First-principles data

In3AlN2P2 (Amm2, no. 38)
functional: DFT-r2SCAN
density: 5.107 g/cm³
mean distance to the nearest neighbour: 2.193 Å
lattice constant a: 3.699 Å
lattice constant b: 7.654 Å
lattice constant c: 10.60 Å
mean distance from In to its 4 nearest neighbours: 2.351 Å

SrCu3Ag2 (Imm2, no. 44)
functional: DFT-r2SCAN
density: 7.522 g/cm³
mean distance to the nearest neighbour: 2.657 Å
lattice constant a: 4.976 Å
lattice constant b: 5.755 Å
lattice constant c: 7.617 Å
mean distance from Ag to its 6 nearest neighbours: 2.738 Å